Simulation summary

With r²SCAN+rVV10 with HSE06 band edges, we obtain for Aem2 Ta3S2(010) on F-43m ZnS(110) (remark: this method failed a lab check: a barrier's change between two metals on one substrate) a barrier height Φ_Bn of 1.59 eV and a barrier height Φ_Bp of 1.81 eV.
Calculations on amorphous Si0.6Al0.4O1.54N0.17 on GaN with r²SCAN with hybrid band edges (remark: a learned potential made the glass; this method failed a lab check: barrier for electrons) yield a ΔE_c (Si0.6Al0.4O1.54N0.17 minus GaN) of 3.93 eV.